First-principles data

compound, space group, system, functional, remark, result, observed
AlN, No. 225, -, HSE, -, theoretical band gap 6.1 eV, "AlN (2H, P63mc): band gap 6.2 eV (direct)"
Ga6Sn, P4/nbm, "(100) surface, 8.6 Å film", WC, doubtful, density of states within about 0.2 eV of the Fermi level 0.392 states/eV per atom, -
Co2CuAg3Al4, Amm2, -, r²SCAN, -, formation energy 0.2 eV per atom, -
InGaPAs, No. 160, "neutral V_P defect (site 2 of 4), calculated in a cell of 48 atoms", r²SCAN, "doubtful: the moment doesn't fit the electron count, so bands are partly filled on this k-mesh", theoretical gap between filled and empty levels 0.000 eV, -
Zr2Pt2Te3Se5, No. 6, -, r2SCAN+rVV10, -, mean distance from Te to its 3 nearest neighbours 2.727 Å, -
GeSi3C, No. 160, "Co_Si defect (site 3 of 6), 1 out of 18", r²SCAN, -, density of states within about 0.4 eV of the Fermi level 0.158 states/eV per atom, -
Hf2Pt2AlSb, No. 122, "(110) surface, t_film = 6.6 Å", GGA-PBEsol, -, work function 4.2 eV, -
L10 NbIr, -, "Lu_Nb defect, x_Lu = 12.5%", GGA-PBEsol, -, density of states within about 0.4 eV of the Fermi level 0.769 states/eV per atom, -
TiTaNbMo6, No. 42, "(100) surface, t_film = 9.1 Å", r²SCAN, -, work function 4.6 eV, -
Ag3BiSe4, No. 12, "S_Se defect (next to 4 Ag and 2 Bi), 1 out of 16", GGA-PBEsol, -, substitution energy 0.1 eV, -
theta-Al2Cu, I4/mcm, "Na substituting for Al, 3.12% Na", HSE, doubtful, density of states within about 0.4 eV of the Fermi level 0.302 states/eV per atom, -
Ga3B2NP4, No. 160, "(11-20) surface, t_film = 6.9 Å", GGA-PBEsol, -, electron affinity 4.5 eV, -